Simulation summary

[r2SCAN+D3(BJ)] SrCaPd₂CuGe₃ (#1) (remark: doubtful: it includes the strain energy of another functional's geometry): enthalpy of mixing ΔH_mix from the Amm2 end members Ca₂Pd₂CuGe₃ and Sr₂Pd₂CuGe₃ = 6.753 meV atom⁻¹
[vdW-DF2] Sr3CaPd4Cu2Ge6 (Cm) (remark: doubtful: it includes the strain energy of another functional's geometry): enthalpy of mixing ΔH_mix from the Amm2 end members Ca₂Pd₂CuGe₃ and Sr₂Pd₂CuGe₃ = 0.771 meV atom⁻¹